DFT results

| formula | case | theory | remark | result |
|---|---|---|---|---|
| bare molybdenum(110) | reaction Mo(cht)(CO)3 → Mo(cht)(CO)2* + CO* (Mo(cht)(CO)3 = tricarbonyl(cycloheptatriene)molybdenum) at a full inhibitor layer of acetic acid (bound by AcOH → C2H3O* + O* + ½ H2; 3.9 per nm²), lateral cell area: 1.54 nm² | optB88-vdW//r2SCAN+rVV10 | not checked against measurements; a structure isn't fully relaxed | ΔE_rxn (separated reactants → adsorbed products) -0.64 eV |
| amorphous HfO2 with 6.7 OH per nm² | reaction [C6H5O3P]H* + Hf(NMe2)4 → [C6H5O3P]Hf(NMe2)3* + HNMe2 (Hf(NMe2)4 = tetrakis(dimethylamido)hafnium) at a full inhibitor layer of phenylphosphonic acid (bound by PhPO3H2 + OH* → PC6H5O3* + H* + H2O; 3.3 per nm²), 1.19 nm² cell | optB88-vdW//r2SCAN+rVV10 | not checked against measurements; one patch of a glass that a learned potential made; the top may be a constrained point on the way into the layer | TS energy relative to separated reactants -0.20 eV |
| TiN(111), with a full layer of O in the places of the next N, and H on one O in three, carrying the product of O-H* + MoCp2H2 → O-MoH(C5H5)2* + H2 | reaction MoH(C5H5)2* + H2 → MoH2(C5H5)* + CpH, lateral cell area: 0.93 nm² | optB88-vdW//r2SCAN+rVV10 | not checked against measurements; the precursor's own reaction is doubtful; the reference surface relaxed to a lower form | reaction energy including product desorption, relative to the separated reactants 0.05 eV |
| bare copper(111) | reaction [C8H18O3P]* + Ru(tmm)(CO)3 → [C8H18O3P]Ru(tmm)(CO)2* + CO (Ru(tmm)(CO)3 = tricarbonyl(trimethylenemethane)ruthenium) at a full inhibitor layer of octylphosphonic acid (bound by OctPO3H2 → PC8H18O3* + ½ H2; 5.4 per nm²), less one molecule per cell,, lateral cell area: 1.48 nm² | optB88-vdW//r2SCAN+rVV10 | not checked against measurements; from a constrained structure, not a true saddle; its electronic state is in doubt; the reference layer relaxed to a lower form | TS energy relative to separated reactants 3.63 eV; activation energy Ea referenced to the adsorbed state 4.15 eV |
| bare ruthenium(0001) | reaction [C4H9S]* + HfCl4 → Cl* + [C4H9S]HfCl3 at a full inhibitor layer of butanethiol (bound by BuSH → C4H9S* + ½ H2; 5.7 per nm²), less one molecule per cell,, cell footprint 1.57 nm², gas pressure set to 10 Pa | transition-state theory on r2SCAN+rVV10 | not checked against measurements; from a constrained structure, not a true saddle; the top may be a constrained point on the way into the layer; with estimated vibrations | log₁₀ of the Arrhenius prefactor for the surface reaction starting from the adsorbed state, in s⁻¹, at 250 °C 12.4; log10 of the forward rate constant from the adsorbed state (s⁻¹) at 250 °C 0.7 |
| amorphous SiO2 with 4.1 OH per nm² | reaction O-H* + Ir(MeCp)(chd) → O-Ir(MeCp)(chd·H)* (Ir(MeCp)(chd) = (1,3-cyclohexadiene)(methylcyclopentadienyl)iridium) at a full inhibitor layer of (dimethylamino)trimethylsilane (bound by SiMe3(NMe2) + H* → SiC3H9* + C2H7N; 2.8 per nm²), less one molecule per cell,, 1.45 nm² cell, gas at 10 Pa | transition-state theory on r2SCAN+rVV10 | not checked against measurements; one patch of a glass that a learned potential made; the product can fall back, so it assumes a further step that takes 1 s; the slab has a lower form; with estimated vibrations | log10 of the site-normalized net reaction rate in s⁻¹ at 150 °C, with competing channels neglected -22.5; log10 of the site-normalized net reaction rate in s⁻¹ at 250 °C, with competing channels neglected -21.2; log10 of the site-normalized net reaction rate in s⁻¹ at 350 °C, with competing channels neglected -20.2 |
| bare tungsten(110) | reaction [C6H5N]H* + Hf(OiPr)4 → [C6H5N]Hf(OiPr)3* + iPrOH (Hf(OiPr)4 = tetraisopropoxohafnium) at a full inhibitor layer of aniline (bound by aniline → C6H6N* + ½ H2; 2.7 per nm²), cell footprint 1.48 nm², gas pressure set to 10 Pa | transition-state theory on optB88-vdW//r2SCAN+rVV10 | not checked against measurements; an unconfirmed saddle; the separated products may be too high; with estimated vibrations | log10 of the site-normalized net reaction rate in s⁻¹ at 150 °C, with competing channels neglected -1.7; log10 of the site-normalized net reaction rate in s⁻¹ at 250 °C, with competing channels neglected -0.2; log10 of the site-normalized net reaction rate in s⁻¹ at 350 °C, with competing channels neglected -0.8 |
| NH2/NH-terminated amorphous Si3N4 (4.3 NH2/nm², 4.3 NH/nm²) | tetrakis(dimethylamido)hafnium adsorbed on a full inhibitor layer of (3-aminopropyl)triethoxysilane (bound by APTES → SiC9H22NO3* + H*; 1.7 per nm²), less one molecule per cell,, cell footprint 1.16 nm², gas pressure set to 10 Pa | transition-state theory on HSE06-D3(BJ)//r2SCAN+rVV10 | not checked against measurements; one patch of a glass that a learned potential made; the slab has a lower form; with estimated vibrations | log10 of the fractional coverage of physisorbed or chemisorbed intact molecules in equilibrium with the gas at 250 °C, not counting reactions -11.8 |